Calculated properties

At the transition-state theory on ωB97M-V//r2SCAN+rVV10 level, the reaction Hf(MeCp)2Me(OMe) → Hf(MeCp)2(OMe)* + Me* (Hf(MeCp)2Me(OMe) = methoxo(methyl)bis(methylcyclopentadienyl)hafnium) on a-HfO2 with 6.7 F/nm² (surface cell area 1.19 nm², p = 10 Pa) (remark: r2SCAN+rVV10 missed its lab check on sticking probabilities; a lower path may exist; crowded by its periodic images; one patch of a glass that a learned potential made; the product can fall back, so it assumes a further step that takes 1 s; the slab has a lower form) shows a log₁₀ of the net reaction rate per surface site (s⁻¹) at 150 °C, side reactions ignored of -6.3, a log₁₀ of the net reaction rate per surface site (s⁻¹) at 250 °C, side reactions ignored of -5.0, a log₁₀ of the net reaction rate per surface site (s⁻¹) at 350 °C, side reactions ignored of -4.4 and a log₁₀ of the net reaction rate per surface site (s⁻¹) at 450 °C, side reactions ignored of -5.7.